Simulation summary

crystal	space group	system	theory	remark	result
monoclinic sodium tetrachloroindate	P2/c	-	HSE06	-	calculated Eg 4.45 eV
triclinic copper metavanadate	P-1	gap: HSE06, wavelength: 193, thickness: 500	r2SCAN with independent particles and HSE06's gap	-	polarization-dependent absorption edge shift 0.12 eV; optical absorption coefficient α at 193 nm 75.82 per μm; photovoltaic efficiency limit for an absorber thickness of 500 nm 0.2 %; IPA optical dielectric constant 4.36; constringence 21.3
rhombohedral AsGaSZn	R3m	-	HSE06	with a line 94% as strong at 282 cm⁻¹	wavenumber of the most intense Raman band in the 150–450 cm⁻¹ region at the HSE06 level 202 cm^-1
cubic CoNb3	Pm-3n	-	r2SCAN	-	B0 187 GPa